Computed values

- Al3Sc (Pm-3m), Bi on Sc's site: DFT-r2SCAN Bader charge on Bi -0.66 e, magnetic moment on the Bi atom 0 Bohr magnetons, Ω_rel 15.7 Å^3, closest Bi-Al contact 2.95 Å
- amorphous In-Ga oxide (In:Ga = 1:2), In atom (bonded to 5 O; 2.93 Å from the defect) at interstitial H (charge -1; as a hydroxyl; nearest metals Ga at 2.4 Å, Ga at 2.5 Å, Ga at 2.5 Å, In at 2.9 Å and Ga at 3.2 Å): DFT-r2SCAN (remark: such values missed their lab check, which had only other elements; a learned potential made the glass; metals trap two of the electrons, and in HSE06 such forms are almost never as stable as charge +1) ¹¹⁵In C_Q 357 MHz, quadrupole asymmetry parameter η 0.26
- amorphous In-Ga-Zn oxide (In:Ga:Zn = 3:2:1), Zn atom (bonded to 4 O; 2.35 Å from the defect) at an O vacancy holding one H (charge -1; as H on metal; the missing O was bonded to 2 In, 1 Ga and 1 Zn; nearest metals Ga at 2.1 Å, In at 2.1 Å, Zn at 2.5 Å, In at 2.5 Å and In at 3.6 Å): DFT-r2SCAN (remark: such values missed their lab check; a learned potential made the glass; metals trap two of the electrons, and in HSE06 such forms are almost never as stable as charge +1; includes a lasting rearrangement of the glass; the sign means little, as η is near 1) zinc-67 quadrupolar coupling C_Q 17.1 MHz, quadrupole asymmetry parameter η 0.99
- pristine Ta(110), ordered monolayer of the thiol C7H8S (R-SH → RS* + ½ H2, R = benzyl), coverage 3.72 molecules nm⁻², 2 per surface cell: BEEF-vdW on rev-vdW-DF2 geometries (remark: not checked against measurements; a ring has leant over, and binds through its carbons) energy of reaction per attached molecule starting from the unfunctionalised substrate and the gas (negative if downhill) -2.65 eV
- α-cristobalite SiO2(101) with 4.9 single silanols per nm², reaction Zr-O-H* + InMe3 → Zr-O-InMe2* + CH4 (next cycle's ligand exchange; following O-H* + ZrCl4 → O-ZrCl3* + HCl and then O-ZrCl3* + H2O → O-ZrCl2(OH)* + HCl and then O-ZrCl2(OH)* + H2O → O-ZrCl(OH)2* + HCl and then O-ZrCl(OH)2* + H2O → O-Zr(OH)3* + HCl; the grafted Zr is bonded to one O and one OH of the surface), 1.63 nm² cell: transition-state theory on r2SCAN+rVV10 (remark: this method missed its lab check on barriers) lg(r/s⁻¹) per vacant site for reaction from the gas phase at 200 °C and 1 Torr 3.7, lg(r/s⁻¹) per vacant site for reaction from the gas phase at 300 °C and 1 Torr 2.9, lg(r/s⁻¹) per vacant site for reaction from the gas phase at 400 °C and 1 Torr 2.4, log10 surface reaction rate constant (s⁻¹, from the adsorbed state, 100 °C) 5.3, log10 surface reaction rate constant (s⁻¹, from the adsorbed state, 200 °C) 6.6, log10 surface reaction rate constant (s⁻¹, from the adsorbed state, 300 °C) 7.4
- SnO₂ (P42/mnm) doped on the O site at an atomic ratio Se/(Se+O) of 3.12% (1.7×10²¹ cm⁻³), neutral-dopant supercell, cell held at the pristine r2SCAN lattice, mirror-only site symmetry, spin-orbit coupling omitted: HSE06 on r2SCAN geometries (remark: this method missed its lab check; another form is close in energy, and other methods may prefer it; other states lie between the host-like edges) calculated dopant-induced band-gap change ΔEg between host-derived band edges 0.308 eV
- wurtzite gallium nitride (P6₃mc), complex of a substitutional zinc impurity at the gallium site and a substitutional cadmium impurity at the gallium site, charge -1, spin 1/2, about C1 symmetry, nucleus: N with 2 Ga at 1.91 to 1.92 Å, 1 Zn at 2.01 Å and 1 Cd at 2.22 Å, with the most spin: r2SCAN on HSE06 geometries e²Qq/h (¹⁴N) 3.28 MHz, site spin magnetisation (Voronoi-cell integration) 0.488 electrons
- indium and lutetium co-doped AlN, hexagonal BN-like polymorph with planarity enforced, 4.17% and 4.17% of cation sites respectively, no applied stress, one SQS realization with cell contents Al₄₄In₂Lu₂N₄₈: r2SCAN+rVV10 effective coordination of Al atoms 4.6, average bond length lav of Al 1.952 Å, effective coordination of In atoms 4.9, average bond length lav of In 2.143 Å, effective coordination of Lu atoms 4.9, average bond length lav of Lu 2.159 Å
- H/Si(110) (1 ML, on-top sites), ordered monolayer of the alkyne C12H5F17 (Si-H* + R-C≡CH → Si-CH=CHR*, R = 1H,1H,2H,2H-perfluorodecyl), coverage 3.19 molecules nm⁻², 2 per surface cell: r2SCAN+rVV10 on rev-vdW-DF2 geometries (remark: this kind of calculation missed its lab check; such changes were mostly too negative) ΔWF upon coating (vacuum-level offset, band bending not included) 0.26 eV
- solid Fe(C17H29)(P5) (C17H29 has SMILES CC(C)(C)c1cc(C(C)(C)C)[c-](C(C)(C)C)c1), 4 formula units per primitive cell of the P21/c molecular crystal: rev-vdW-DF2 density 1.425 g/cm^3, unique-axis length 25.347 Å
- hydroxylated α-Al2O3(0001), with 15.3 bridging OH per nm², reaction O-H* + V(NMe2)4 → O-V(NMe2)3* + HNMe2 (first ligand exchange), 1.37 nm² cell: r2SCAN+rVV10 transition-state interatomic distance of the H–N bond made in the reaction 1.04 Å, transition-state interatomic distance of the V–O bond made in the reaction 2.85 Å, R(O-H) in the transition-state geometry, bond broken 1.95 Å, R(V-N) in the transition-state geometry, bond broken 2.12 Å, lower bound on the size of the imaginary frequency along the reaction coordinate at the TS 33 cm^-1
- wurtzite AlN (P63mc), Sc on Al's site next to a vacancy of Al, net spin 2 μB at charge -1 and 1 μB at charge -2: DFT-HSE06 (remark: such values missed their lab check) emission FWHM at 0 K for hole capture in charge state -2 0.47 eV